zincblende Si0.5Ge0.5, P_{Ge}–Sb_{Si} complex, ordered alloy / HSE06 (remark: P_Ge–Sb_Si(+2) can rearrange into a lower defect) / E(+2/+1) - E_VBM: 0.58 eV / E_CBM - E(+2/+1): 0.52 eV
Ba5 N6 Si2 (P2_12_12_1, #19), Al_{Si}, at (0.19, 0.38, 0.15), Wyckoff 4a / r2SCAN with HSE06 band edges / E(0/−1) - E_VBM: 0.70 eV / E_CBM - E(0/−1): 1.77 eV
F1 O2 Sb1 (Cc, #9), O_{F} / HSE06 (remark: further charges may be stable) / E(0/−1) - E_VBM: 1.33 eV / E_CBM - E(0/−1): 1.90 eV
As3 Sr2 Zn2 (C2/m, #12), H_{i} / HSE06 / E(+1/−1) - E_VBM: 0.27 eV / E_CBM - E(+1/−1): 0.38 eV